DFT results

With r²SCAN+D3(BJ), we obtain for the monoclinic AlCaSiN3 (100) surface [P21] (t_film = 14.7 Å) an electron affinity χ of 0.93 eV.
Calculations on the trigonal ScAcTeO6 (11-20) surface [P312] (t_film = 10.7 Å) with HSE06 yield an electron affinity χ of 3.42 eV.
Calculations on the monoclinic ZnNaKO2 (001) surface [C2/c] (t_film = 8.9 Å) with r²SCAN+D4 yield an electron affinity χ of 1.62 eV.
With r2SCAN, we obtain for the orthorhombic ZnBeS2 (010) surface [Pmc21] (t_film = 18.8 Å) an electron affinity χ of 2.62 eV.